Calculated properties

tetragonal CuHfGe2 [P4/nmm, no. 129], (100) surface plane, thickness t = 9.4 Å by r²SCAN -> E_vac − EF 4.5 eV
AgCuAl [P21/m], (100) surface, 8.2 Å film by MACE-MPA-0 (machine-learned potential) -> surface energy 1.1 J/m2
orthorhombic AuLa2 [Pnma, no. 62], Ag_Au center, on 1 of 8 sublattice sites by MACE-MPA-0 (machine-learned potential) -> substitutional energy 1.2 eV
Bi2InSbSTe5 [Pm] by r2SCAN+rVV10 (remark: doubtful: it includes the strain energy of another functional's geometry) -> formation enthalpy -0.3 eV per atom
Co2FeAl [Fm-3m], Sn substituting for Fe, 1 in 8 by HSE06 (remark: doubtful: it includes the strain energy of another functional's geometry) -> substitutional energy 1.6 eV
orthorhombic Ga3AuV12 [Pmmm, no. 47], neutral Au_Ga center (site 1 of 2), 32-atom supercell by HISS -> density of states within about 0.4 eV of the Fermi energy 0.682 states/eV per atom
tetragonal CuIr2Zr [P4/mmm, no. 123] by r2SCAN+SOC -> density of states within about 0.4 eV of the Fermi energy 0.679 states/eV per atom
tetragonal Pb2RbBr5 [I4/mcm, no. 140], neutral V_Rb center, 32-atom host supercell, chemical potentials taken from the elemental phases by r2SCAN+rVV10 -> energy of formation 5.4 eV
monoclinic Al3GaInAs5 [Cm, no. 8], neutral V_As center (site 4 of 5), 30-atom supercell by RS-DDH (remark: doubtful: a missing or small moment may come from starting with too little spin, or none) -> calculated largest Eg near the Fermi energy 0.770 eV, total spin magnetic moment of the cell 0.000 Bohr magnetons, largest single-site spin moment (m_max) 0.000 Bohr magnetons
tetragonal Al2CuIrRu2 [P4/mmm, no. 123], Mo_Ru center, on 1 of 8 sublattice sites by r²SCAN -> cell length a 2.965 Å, cell parameter along the c axis 9.065 Å, average distance from the dopant site to its 8 nearest neighbors 2.632 Å, volumetric strain based on volume per atom 1.160 %
chalcopyrite SnZnP2, Pd_Zn center, on 1 of 8 sublattice sites by r²SCAN -> calculated largest Eg near the Fermi energy 0.663 eV, calculated HOMO-LUMO gap 0.000 eV; vs experimental value: undoped SnZnP2 (I-42d): band gap = 1.45 eV (298 K)
orthorhombic Rh2Ta [Cmmm, no. 65], (010) surface plane, thickness t = 6.0 Å by rev-vdW-DF2 -> density of states within about 0.2 eV of the Fermi energy 0.645 states/eV per atom
rhombohedral InScN2 [R3m, no. 160], Si_N center (site 1 of 8), on 1 of 24 sublattice sites by r²SCAN (remark: doubtful: the moment doesn't fit the electron count, so bands are partly filled on this k-mesh) -> total spin magnetic moment of the cell 0.840 Bohr magnetons, largest single-site spin moment (m_max) 0.246 Bohr magnetons
PtCoO2 [R-3m], Ag substituting for Pt, 25% Ag by AM05 -> density of states within about 0.4 eV of the Fermi energy 0.407 states/eV per atom
rhombohedral Ga2InBAs4 [R3m, no. 160], (11-20) surface plane, thickness t = 7.8 Å by r²SCAN -> mean NN distance 2.312 Å, film thickness measured between the outermost atomic centers 6.910 Å, shortest interatomic contact 2.032 Å
monoclinic LaBa3S4 [P2/c, no. 13] by r²SCAN -> cell length a 7.701 Å, b 8.870 Å, cell parameter along the c axis 7.641 Å, ρ_calc 4.585 g/cm³, mean NN distance 3.041 Å, lattice angle β of the conventional cell 109.5 deg